linear response in r2SCAN run on Ti2ZnB2 (space group Cmmm) finished: r2SCAN electron-phonon coupling strength = 0.21
r2SCAN+D4 run on C2Cl4F2 (space group C2/m, monoclinic) finished: bulk modulus = 8 GPa
r2SCAN run on ZnIn2SeS3 (space group P1), temperature: 300 finished: phonon thermal conductivity κ_ph in the direction where it is highest, from the Boltzmann equation with r2SCAN at 300 K = 7.85 W m-1 K-1, mean κ_lat at 300 K with no phonon–isotope scattering (r2SCAN phonon BTE) = 6.82 W m-1 K-1, four-phonon contribution to the total scattering rate of heat-carrying phonons at 300 K (BTE, r2SCAN) = 9.1 %, thermal-conductivity-weighted median phonon mean free path at 300 K from r2SCAN BTE calculations = 113.7 nm, phononic thermal conductivity κ_ph parallel to the crystallographic a axis at 300 K from the BTE at the r2SCAN level = 6.11 W m-1 K-1, lattice contribution to the thermal conductivity along b at 300 K (Boltzmann transport, r2SCAN meta-GGA) = 6.31 W m-1 K-1
phonons alone in r2SCAN, at 300 K run on yttrium cadmium telluride (Y5CdTe4) (space group I4/m, tetragonal) finished: r2SCAN electron mean free path at 300 K = 7.4 nm
r2SCAN run on Ta4FeGa (space group P4/mcc), (110) surface finished: vacuum work function = 3.45 eV
r2SCANh, of the electrons alone, at long wavelengths run on Ba5Nb4O15 (space group P-3m1) finished: refractive index anisotropy (Δn) = 0.126, refractive index n = 2.104
r2SCAN, with independent particles run on holmium lead carbide (Ho2PbC) (space group P63/mmc, hexagonal) finished: k_film(193 nm) = 1.46, film n at 193 nm = 1.35
AMSET without the carriers' screening of phonons (r2SCAN's bands fitted to HSE06's, with spin-orbit coupling) run on Ag2BeSiTe4 (space group I-4, tetragonal) finished: hole mobility at 600 K (AMSET) = 78 cm²/Vs, p-type PF_max (AMSET, 600 K) = 19.2 μW/(cm K²), p-type Seebeck coefficient S (10¹⁹ cm⁻³, 600 K, AMSET) = 327 uV/K, figure of merit zT at 600 K and optimal hole doping, using an assumed value of κ_l = 0.61, hole mobility μ_h at 600 K along the second-highest-mobility axis (AMSET) = 72 cm²/Vs, polar optical phonon scattering rate of holes in the pure crystal at 600 K = 44.4 per ps